Simulation summary

According to PBEsol on r2SCAN+rVV10 geometries, a free-standing (110) film of 8 cation layers cut from polar orthorhombic (Pca21) Hf0.5Zr0.5O2 (polar axis c, Hf and Zr in alternate planes, with 3 × (O replaced by 2 F) on each face per 37 Å² cell) (remark: not checked against measurements) has a bulk energy of the parent phase with respect to monoclinic P21/c bulk of 55.8 meV per cation.

At the one-shot HSE06 on r2SCAN+rVV10 orbitals and geometries level, a free-standing (101) film of 3 cation layers cut from tetragonal (P42/nmc) HfO2 (indexed on a 3.6 × 3.6 × 5.2 Å cell, with 4 × (O replaced by 2 F) on each face per 45 Å² cell) (remark: not checked against measurements) shows a bulk energy of the parent phase with respect to monoclinic P21/c bulk of 155.5 meV per cation.

At the PBEsol on r2SCAN+rVV10 geometries level, an isolated slab with 5 metal-atom layers built from bulk non-polar Pbcn ZrO₂ in the (101) orientation (orientation given in the axes of a 5.0 × 5.6 × 5.2 Å cell, both faces clean) (remark: not checked against measurements) shows a bulk energy of the parent phase with respect to monoclinic P21/c bulk of 159.5 meV per cation.